DFT results

| Compound | Symmetry | Case | Functional | Remark | Result | expt. |
|---|---|---|---|---|---|---|
| Mg2SiO4 | Cmc21 | -1.2% biaxial strain in the (001) plane | DFT-PBEsol | - | min. optical phonon freq. at Γ (imag. as negative) 103.3 cm-1; average high-frequency dielectric constant 3.303; directionally averaged long-wavelength refractive index 1.817 | unstrained Mg2SiO4 (forsterite): refractive index = 1.67 (at 589 nm, single value for birefringent crystal) |
| YAl3 (yttrium trialuminide) | R-3m | - | DFT-PBEsol | - | electronic density of states near the Fermi level (within about 0.4 eV) 0.320 states/eV per atom; G_Hill 66.84 GPa; VRH-averaged elastic modulus E 157.8 GPa; elastic constant C11 171.8 GPa; elastic constant C12 37.26 GPa; elastic constant C13 36.94 GPa | - |
| Cd2LaZn3 | P6/mmm | - | DFT-HSE06 | - | theoretical band gap E_g 0.0 eV | - |
| Sn2Ge3Se6 | C2 | - | DFT-r2SCAN | - | lattice parameter a 6.923 Å; lattice parameter b 12.10 Å; unit-cell parameter c 7.056 Å; density ρ 5.501 g cm⁻³; average nearest-neighbor distance 2.656 Å; conventional unit cell angle β 108.4 ° | - |
| vanadium aluminum carbide MAX phase | P6_3/mmc | [11-20] axis strained by -3%, remaining dimensions unchanged | r²SCAN+D3(BJ)-ATM | - | electronic density of states near the Fermi level (within about 0.2 eV) 0.500 states/eV per atom; ΔE vs. the undeformed cell 12.72 meV atom⁻¹; σ (uniaxial, tension positive) -11.84 GPa | - |
| ScGaAl2N4 | Cmmm | - | DFT (LDA) | - | electron effective mass m* 0.53 m_e | - |
| Zr3Mo | Immm | - | DFT (LDA) | without LO-TO splitting | highest-frequency Γ mode without LO–TO splitting 202 cm-1 | - |
| Zr3SeS5 | R3 | -1% (0001) biaxial strain | DD-RSH-CAM | - | theoretical band gap E_g 1.7 eV | - |